DFT results

Nb$_{3}$VC$_{2}$N$_{2}$ (Cm), uniaxial strain ∥ [001]: +2%, transverse dimensions constant | PBEsol | DOS within ~0.2 eV of E$_{F}$: 0.573 states/eV per atom | elastic strain energy: 6.532 meV atom⁻¹ | uniaxial stress (tension positive): 10.07 GPa